Compound & System & Functional & Remark & Result \\
\hline
polar orthorhombic (Pca21) HfO2 with N on 3.12% of the anion sites and compensating vacancies on 1.56% of the O sites & (001) film at -2% biaxial strain, Hf32O61N2 cell, uniform polarization reversal with the polar and spacer layers swapping roles & PBEsol & the same calculation in r2SCAN+rVV10 missed its lab check; real films switch at far lower fields & intrinsic coercive field from the path's steepest slope (forward) 16.5 MV/cm; intrinsic coercive field from the path's steepest slope (backward) 11.8 MV/cm \\
the reaction CO* → C* + O* on Mo(321) precovered with 9.0 CO per nm² & 1.11 nm² cell & r2SCAN+rVV10//rev-vdW-DF2 & the same calculation in rev-vdW-DF2 missed its lab check on clean surfaces' barriers; the layer has a lower arrangement that the search missed; the surface itself rearranges; counts from the reactant's rearranged layer; the search may have missed a lower arrangement of the layer; no saddle was found on the path & energy of the proposed path's top less that on the clean surface, both relative to the gas 0.57 eV \\
OH-terminated α-cristobalite SiO2(101) bearing 4.9 single Si–OH groups per square nanometer & N atom (in C7H14HfN3; bonded to 2 H, N and Hf) of the adsorbed product of the step O-Hf(C5H5)(NMe2)2* + N2H4 → O-Hf(C5H5)(NMe2)(NHNH2)* + HNMe2 (earlier: HfCp(NMe2)3 binds at O-H and loses NMe2 as HNMe2), areal coverage of 0.61 per square nanometer & r2SCAN on r2SCAN+rVV10 geometries & the product may have lower forms & Bader charge of N (ground state) -0.91 e; Bader charge of N (with the core hole, counting its charge) -1.00 e; adsorbate's gain of Bader electrons with the core hole (which overstates the charge transfer) 0.12 \\
m-ZrO2 & hafnium–magnesium defect pair (HfZr–MgZr), q = 0 & r²SCAN & - & Bader charge of O (one atom 1.3 Å from the defect's centre) -1.38 e; Bader charge of O (one atom 1.4 Å from the defect's centre) -1.38 e; Bader charge of O (one atom 2.4 Å from the defect's centre) -1.30 e; Bader charge of O (mean over 2 atoms 2.9 Å from the defect's centre, the lower in value of 2 sorts there) -1.37 e; Bader charge of O (mean over 2 atoms 2.9 Å from the defect's centre, the higher in value of 2 sorts there) -1.31 e; Bader charge of O (one atom 3.0 Å from the defect's centre) -1.36 e \\
Si & boron–selenium defect pair (BSi–SeSi), spin-polarized, total moment 0 μB at charge state +1 and 1 μB at charge state 0 & DD-r2SCAN & - & transition level above valence band (+1/0) 0.80 eV; transition level below conduction band (+1/0) 0.35 eV \\
Ga2O3 (amorphous) & O atom (bonded to 3 Ga; 2.90 Å from the defect) at interstitial H (charge +1; as a hydroxyl; nearest metals Ga at 2.4 Å, Ga at 2.4 Å, Ga at 2.8 Å, Ga at 3.0 Å and Ga at 3.3 Å) & r²SCAN & not checked against measurements; a learned potential made the glass; without the cell's charged background, about 0.2 eV higher per unit of positive charge; with the core hole its sign may differ & initial-state O 1s binding-energy shift (relative to its element's mean in the defect-free film) 0.22 eV; initial-state O 1s binding-energy shift (relative to the same atom without the defect) 0.10 eV \\
shorted metal-ferroelectric-metal structure of Pca2_1 ZrO2(111) with Ru(0001) as top and bottom electrodes & 8 cation planes thick, hcp Ru strained to fit the film, abrupt single-domain model, polarization counted from cubic fluorite, at the interface that the polarization points away from & r2SCAN+rVV10 & not checked against measurements & distance from the film's outermost cations to the electrode's first plane 2.89 Å; buckling of the electrode's first plane 0.16 Å; Bader charge of the nearer half of the electrode 1.38 e/nm²; mean Bader charge of the film's outermost O -1.25 e; greatest height of the film's O beyond its outermost cations 0.98 Å \\
aqueous reaction of HF with B(OH)2-OSi(OH)3 (a model cluster for borosilicate glass) that breaks the B–O bond & 6 extra explicit H2O, [etchant] = 1 M, associative pathway & PBE0-D3(BJ)/SMD//B3LYP-D4 & this method missed its lab check & Gibbs energy barrier at 25 °C (largest rise from the reactants or any minimum reached first) 43.5 kJ/mol; log10 of the Eyring rate per bond in s⁻¹ (25 °C, 1 mol/L of etchant) 5.2 \\